DFT results

MACE-MPA-0 (machine-learned potential) run on Al2 B4 N3 P1 Sb2 (Pm, monoclinic) finished: mean atomic volume = 14.5 A^3/atom
Stillinger-Weber (force field) run on Cd2 S2 Se1 Zn1 (Imm2, orthorhombic), uniaxial strain ∥ [010]: -3.6% finished: mean atomic volume = 23.7 A^3/atom